Computed values

Task: estimate the DFT (r2SCAN) result for FeScAlVN4 (space group R3m) (remark: the magnetic order is undecided).
Answer: net magnetic moment μ 0.00 μB per atom

Task: estimate the DFT (r2SCAN) result for cubic BaSnO3 (space group Pm-3m).
Answer: net magnetic moment μ 0.00 μB per atom

Q: What does DFT (r2SCAN) give for Mn₂Ti₃N₅ (space group P4/mmm)?
A: The net magnetic moment μ is 0.17 μB per atom.

Task: estimate the r2SCAN+rVV10 result for CsBiMn₄Te₃ (space group Amm2).
Answer: net magnetic moment μ 0.00 μB per atom

Task: estimate the r2SCAN+U result for CaCuO2 (space group Cmmm).
Answer: net magnetic moment μ 0.00 μB per atom

Q: What does hybrid DFT (HSE06) give for aluminum nitride?
A: The net magnetic moment μ is 0.00 μB per atom.

Task: estimate the DFT (r2SCAN) result for FeVS₃ (space group R3c).
Answer: net magnetic moment μ 0.00 μB per atom

Q: What does DFT (r2SCAN) give for Ti₂Ga₂N (space group Cm)?
A: The net magnetic moment μ is 0.00 μB per atom.

Q: What does DFT (r2SCAN) give for InMo3N5 (space group Cmcm) (remark: the magnetic order is undecided)?
A: The net magnetic moment μ is 0.11 μB per atom.

Q: What does r2SCAN+rVV10 give for Bi2RuO7 (space group P21)?
A: The net magnetic moment μ is 0.00 μB per atom.

Task: estimate the DFT (r2SCAN) result for Fe₂AgGe (space group I4/mmm).
Answer: net magnetic moment μ 0.00 μB per atom

Task: estimate the DFT (r2SCAN) result for Sr₃V₂MoGe₃ (space group Pmma) (remark: the magnetic order is undecided).
Answer: net magnetic moment μ 0.06 μB per atom

Task: estimate the r2SCAN+rVV10 result for FeHfNS2 (space group C2/m).
Answer: net magnetic moment μ 0.00 μB per atom

Task: estimate the r2SCAN+rVV10 result for Zr₂WSe₇ (space group P1).
Answer: net magnetic moment μ 0.00 μB per atom

Q: What does DFT (r2SCAN) give for AuRuO₂ (space group Pmn2₁)?
A: The net magnetic moment μ is 0.00 μB per atom.

Q: What does DFT (r2SCAN) give for Sr₂TeO₅ (space group C2/c)?
A: The net magnetic moment μ is 0.00 μB per atom.